Computed values

crystal & symmetry & case & method & remark & result \\
\hline
Ag₅Al₃ & R3m & gallium substitutional on aluminum (Ga_Al) (site 1 of 3), 1 in 12 & AM05 & doubtful: it includes the strain energy of another functional's geometry & substitutional energy 0.05 eV \\
PtS₂Se₂Sn & C2/m & - & LDA & doubtful: it relaxed to a cell whose proportions differ from the given one's by over 8% & formation energy per atom -0.47 eV atom⁻¹ \\
Ga3PAs2 & Cc & (010) surface, 5.9 Å film & HSE & - & ⟨d_NN⟩ 2.379 Å; film thickness (nucleus to nucleus) 4.486 Å; shortest nearest-neighbor distance 2.330 Å \\
FeCo6Ni2 & - & (001) film, about 10 Å thick (on the ordered crystal's own axes), with Pd for the outermost Co & GGA-PBEsol & - & electronic density of states near the Fermi level (within about 0.2 eV) 1.196 states/eV per atom; degree of spin polarisation around E_F -68.31 %; largest on-site spin moment 2.745 μ_B \\
C₂NiYb & Amm2 & - & mBEEF & 4f moments left out & electronic density of states near the Fermi level (within about 0.2 eV) 0.089 states/eV per atom; largest on-site spin moment 0.000 μ_B \\
Ti3Fe4Ga & P4/mmm & neutral Fe vacancy (8-fold site), 32-atom cell, from the pure elements & HSE & doubtful: it includes the strain energy of another functional's geometry & E_f 0.16 eV \\
Na3Ca2TaO6 & Fddd & Cl substituting for O (site 1 of 2), 1 in 12 & HSE & - & a 6.759 Å; b-axis lattice constant 9.579 Å; cell parameter along the c axis 20.03 Å; mean separation between the doped site and its nearest neighbour (NN) 2.562 Å; change in average atomic volume 5.710 % \\
CGeY₃ & Cmcm & - & r2SCAN+SOC & - & formation energy per atom -0.72 eV atom⁻¹ \\